DFT results

r2SCAN+U run on FeGeO3 clinopyroxene (C2/c), at 600 K finished: cubic anharmonicity of the forces at classical thermal amplitudes as a percentage of the harmonic term = 22, four-phonon scattering as a percentage of all scattering of heat-carrying phonons = 9, percentage contribution of tunneling to thermal conductivity = 17